Calculated properties

Task: estimate the DFT (r2SCAN) result for MnRu₃Y₂ (R3̄m).
Answer: average Bader charge of Y 1.56 e, average Bader charge of Mn 0.15 e and average Bader charge of Ru -1.09 e

Task: estimate the DFT (r2SCAN) result for Mg2As2O7·2H2O (P21/c).
Answer: energy above the convex hull 0.0 meV per atom, cohesive energy per atom 4.30 eV atom⁻¹ and mass density 3.30 g/cm^3
In experiments on MgHAsO4(H2O)0.5 (alloy, monoclinic), the density is 3.155 g/cm³ (288 K, synthetic, specific gravity).

Q: What does DFT (r2SCAN) give for Ag₂KS₃Sb (P1̄)?
A: The bulk modulus K is 27 GPa.

Task: estimate the DFT (r2SCAN) result for GeZnZr₂ (P2₁/m).
Answer: ρλ product along the least favorable axis 40.0 ×10⁻¹⁶ Ω m²

Q: What does r2SCAN+rVV10 give for BaSe₈Ti₄ (R3̄m)?
A: The elastic tensor component C11 is 92.4 GPa, the elastic tensor component C12 is 18.7 GPa, the elastic tensor component C13 is 17.3 GPa, the elastic tensor component C33 is 50.2 GPa, the elastic tensor component C44 is 14.7 GPa and the elastic tensor component C14 is -7.6 GPa.

Q: What does DFT (r2SCAN) give for Zr6Zn23Si (Fm-3m)?
A: The formation energy from the elements is -0.3 eV atom⁻¹.

Task: estimate the DFT (r2SCAN) result for NbNi4Al (C2/m).
Answer: real relative permittivity (n² − k²) at 633 nm 9.4 and imaginary relative permittivity (2nk) at 633 nm 18

Q: What does DFT (r2SCAN) give for CsYW2O8 (P-3m1)?
A: The basal-plane hole effective mass is 4.6 mₑ and the effective mass of holes in the c direction is 4.2 mₑ.